Calculations on Ti2PdAl (Cmmm) with r2SCAN yield a Ti 3d electron count per atom (filled states) of 2.9, an occupied Ti 3d band center relative to the Fermi level of -1.68 eV, a Pd 4d electron count per atom (filled states) of 9.2, an occupied Pd 4d band center relative to the Fermi level of -3.73 eV, an Al 3p electron count per atom (filled states) of 2.5 and an occupied Al 3p band center relative to the Fermi level of -2.90 eV. With r2SCAN, we obtain for Tl₂BeGeS₄ (I4̄) a S 3p electron count per atom (filled states) of 4.5 and a centre of gravity of the occupied S 3p states with respect to the top of the valence band of -2.66 eV. With r2SCAN+rVV10, we obtain for LiPbInCl₆ (P3̄1c) a Pb 6s electron count per atom (filled states) of 2.0, a centre of gravity of the occupied Pb 6s states with respect to the top of the valence band of -5.85 eV, a Pb 6p electron count per atom (filled states) of 1.2, an In 5s electron count per atom (filled states) of 0.8, a centre of gravity of the occupied In 5s states with respect to the top of the valence band of -6.42 eV and an In 5p electron count per atom (filled states) of 1.4. Calculations on Zn₂Fe₃RhO₈ (R3̄m) with r2SCAN+U yield an O 2p electron count per atom (filled states) of 5.2 and a centre of gravity of the occupied O 2p states with respect to the top of the valence band of -3.92 eV. With r2SCAN, we obtain for sodium thallide (P6₃/mmc) a Tl 6s electron count per atom (filled states) of 1.4, an occupied Tl 6s band center relative to the Fermi level of -6.84 eV, a Tl 6p electron count per atom (filled states) of 2.3 and an occupied Tl 6p band center relative to the Fermi level of -2.30 eV. Calculations on Sr₃Ni₄Ir₂As₆ (Immm) with r2SCAN yield an As 4p electron count per atom (filled states) of 3.9 and an occupied As 4p band center relative to the Fermi level of -4.22 eV. With r2SCAN, we obtain for La₃Sn₅ (Cmcm) a Sn 5p electron count per atom (filled states) of 2.6 and an occupied Sn 5p band center relative to the Fermi level of -2.68 eV. With r2SCAN, we obtain for Y₄MgS₅ (I4/m) an Y 4d electron count per atom (filled states) of 2.2, a S 3p electron count per atom (filled states) of 4.8 and an occupied S 3p band center relative to the Fermi level of -5.52 eV. Calculations on CeMgPa₂O₈ (I4̄m2) with r2SCAN yield a Ce 5d electron count per atom (filled states) of 1.3, a centre of gravity of the occupied Ce 5d states with respect to the top of the valence band of -2.90 eV, a Ce 4f electron count per atom (filled states) of 0.9, a centre of gravity of the occupied Ce 4f states with respect to the top of the valence band of -1.22 eV, a Pa 6d electron count per atom (filled states) of 1.5 and a centre of gravity of the occupied Pa 6d states with respect to the top of the valence band of -3.25 eV. Calculations on C₉H₁₄N₂O₂S₂ (P1̄) with r2SCAN+rVV10 yield a N 2p electron count per atom (filled states) of 3.1, a centre of gravity of the occupied N 2p states with respect to the top of the valence band of -5.95 eV, a S 3p electron count per atom (filled states) of 4.4 and a centre of gravity of the occupied S 3p states with respect to the top of the valence band of -1.43 eV. Calculations on ZrSnSe₂S₂ (Pmn2₁) with r2SCAN+rVV10 yield a S 3p electron count per atom (filled states) of 4.6 and a centre of gravity of the occupied S 3p states with respect to the top of the valence band of -2.18 eV. Calculations on Sr₂Ni (C2/m) with r2SCAN+rVV10 yield a Ni 3d electron count per atom (filled states) of 9.1 and an occupied Ni 3d band center relative to the Fermi level of -1.70 eV. With r2SCAN+U, we obtain for CaBiFeO5 (P21/c) an O 2p electron count per atom (filled states) of 5.1 and a centre of gravity of the occupied O 2p states with respect to the top of the valence band of -2.29 eV. With r2SCAN+rVV10, we obtain for RbInAl₂Br₈ (R3̄) a Rb 4p electron count per atom (filled states) of 6.0, a centre of gravity of the occupied Rb 4p states with respect to the top of the valence band of -9.89 eV, an In 5s electron count per atom (filled states) of 2.0, a centre of gravity of the occupied In 5s states with respect to the top of the valence band of -1.90 eV, an In 5p electron count per atom (filled states) of 0.7 and an Al 3p electron count per atom (filled states) of 1.6. Calculations on Sc₅HfIn₄ (P4/mmm) with r2SCAN yield a Sc 3d electron count per atom (filled states) of 1.8, an occupied Sc 3d band center relative to the Fermi level of -1.36 eV, a Hf 5d electron count per atom (filled states) of 3.2, an occupied Hf 5d band center relative to the Fermi level of -1.21 eV, an In 5s electron count per atom (filled states) of 1.1 and an occupied In 5s band center relative to the Fermi level of -5.89 eV. Calculations on Fe₅Co₆Al (Immm) with r2SCAN yield a Fe 3d electron count per atom (filled states) of 6.6, an occupied Fe 3d band center relative to the Fermi level of -3.49 eV, a Co 3d electron count per atom (filled states) of 7.8, an occupied Co 3d band center relative to the Fermi level of -2.75 eV, an Al 3p electron count per atom (filled states) of 2.8 and an occupied Al 3p band center relative to the Fermi level of -4.12 eV. Calculations on ordered CrSI₀.₅Br₀.₅ (Pmm2) with r2SCAN+rVV10 yield a Cr 3d electron count per atom (filled states) of 4.7, a centre of gravity of the occupied Cr 3d states with respect to the top of the valence band of -2.32 eV, a S 3p electron count per atom (filled states) of 4.6, a centre of gravity of the occupied S 3p states with respect to the top of the valence band of -3.29 eV, an I 5p electron count per atom (filled states) of 5.2 and a centre of gravity of the occupied I 5p states with respect to the top of the valence band of -2.10 eV. With r2SCAN+U, we obtain for Ni₂FePdO₆ (R3) an O 2p electron count per atom (filled states) of 5.0 and an occupied O 2p band center relative to the Fermi level of -3.47 eV. With r2SCAN+rVV10, we obtain for C₉H₁₃ClN₂O₅ (P1̄) a N 2p electron count per atom (filled states) of 3.6, a centre of gravity of the occupied N 2p states with respect to the top of the valence band of -5.77 eV, a Cl 3p electron count per atom (filled states) of 1.4 and a centre of gravity of the occupied Cl 3p states with respect to the top of the valence band of -7.33 eV. With r2SCAN, we obtain for Sr13Y6F43 (R3) an Y 4d electron count per atom (filled states) of 1.0, a centre of gravity of the occupied Y 4d states with respect to the top of the valence band of -8.66 eV, a F 2p electron count per atom (filled states) of 5.7 and a centre of gravity of the occupied F 2p states with respect to the top of the valence band of -7.97 eV. With r2SCAN+U, we obtain for Ti₂WO₆ (C2/m) a Ti 3d electron count per atom (filled states) of 1.9, a centre of gravity of the occupied Ti 3d states with respect to the top of the valence band of -5.37 eV, a W 5d electron count per atom (filled states) of 3.4, a centre of gravity of the occupied W 5d states with respect to the top of the valence band of -4.31 eV, an O 2p electron count per atom (filled states) of 4.9 and a centre of gravity of the occupied O 2p states with respect to the top of the valence band of -4.78 eV. With r2SCAN, we obtain for ScCrC₂ (P6₃/mmc) a Sc 3d electron count per atom (filled states) of 1.8, an occupied Sc 3d band center relative to the Fermi level of -3.36 eV, a Cr 3d electron count per atom (filled states) of 5.0, an occupied Cr 3d band center relative to the Fermi level of -3.04 eV, a C 2p electron count per atom (filled states) of 3.3 and an occupied C 2p band center relative to the Fermi level of -5.14 eV. Calculations on FeBr₂F₂ (Cmmm) with r2SCAN+U+rVV10 yield a Fe 3d electron count per atom (filled states) of 5.7, an occupied Fe 3d band center relative to the Fermi level of -7.49 eV, a Br 4p electron count per atom (filled states) of 5.2, an occupied Br 4p band center relative to the Fermi level of -2.39 eV, a F 2p electron count per atom (filled states) of 5.6 and an occupied F 2p band center relative to the Fermi level of -5.43 eV. Calculations on SrMg₄Au₅ (P4/mmm) with r2SCAN yield an Au 5d electron count per atom (filled states) of 9.8 and an occupied Au 5d band center relative to the Fermi level of -4.94 eV. Calculations on SrBi2As2 (R-3m) with r2SCAN+rVV10 yield an As 4p electron count per atom (filled states) of 4.0 and an occupied As 4p band center relative to the Fermi level of -3.04 eV. With r2SCAN, we obtain for LaPt₃In₂ (Pnma) an In 5s electron count per atom (filled states) of 1.1, an occupied In 5s band center relative to the Fermi level of -6.37 eV, an In 5p electron count per atom (filled states) of 2.0 and an occupied In 5p band center relative to the Fermi level of -3.66 eV. Calculations on Sc₄IrBi (P2₁/m) with r2SCAN yield a Bi 6p electron count per atom (filled states) of 4.0 and an occupied Bi 6p band center relative to the Fermi level of -3.27 eV. Calculations on BiZrO4 (Cmmm) with r2SCAN yield a Bi 6s electron count per atom (filled states) of 1.4, an occupied Bi 6s band center relative to the Fermi level of -8.99 eV, a Bi 6p electron count per atom (filled states) of 1.1, an occupied Bi 6p band center relative to the Fermi level of -5.35 eV, a Zr 4d electron count per atom (filled states) of 1.7 and an occupied Zr 4d band center relative to the Fermi level of -4.39 eV. With r2SCAN, we obtain for ordered Ta₀.₅Nb₂.₅Sn (P4̄m2) a Ta 5d electron count per atom (filled states) of 4.0, an occupied Ta 5d band center relative to the Fermi level of -1.79 eV, a Nb 4d electron count per atom (filled states) of 4.3, an occupied Nb 4d band center relative to the Fermi level of -1.78 eV, a Sn 5s electron count per atom (filled states) of 1.2 and an occupied Sn 5s band center relative to the Fermi level of -8.36 eV. With r2SCAN, we obtain for Ti2Cu4Zn3 (P-3m1) a Ti 3d electron count per atom (filled states) of 3.2, an occupied Ti 3d band center relative to the Fermi level of -1.94 eV, a Cu 3d electron count per atom (filled states) of 9.7, an occupied Cu 3d band center relative to the Fermi level of -3.55 eV, a Zn 3d electron count per atom (filled states) of 10 and an occupied Zn 3d band center relative to the Fermi level of -7.55 eV. With r2SCAN, we obtain for Ti₃SnC (Cmcm) a Ti 3d electron count per atom (filled states) of 2.9, an occupied Ti 3d band center relative to the Fermi level of -1.96 eV, a Sn 5s electron count per atom (filled states) of 1.4, an occupied Sn 5s band center relative to the Fermi level of -8.12 eV, a Sn 5p electron count per atom (filled states) of 3.2 and an occupied Sn 5p band center relative to the Fermi level of -3.00 eV. With r2SCAN, we obtain for KNaSO₄ (P3m1) a K 3p electron count per atom (filled states) of 6.0, a centre of gravity of the occupied K 3p states with respect to the top of the valence band of -10.90 eV, a S 3p electron count per atom (filled states) of 1.2, a centre of gravity of the occupied S 3p states with respect to the top of the valence band of -5.78 eV, an O 2p electron count per atom (filled states) of 5.0 and a centre of gravity of the occupied O 2p states with respect to the top of the valence band of -2.48 eV.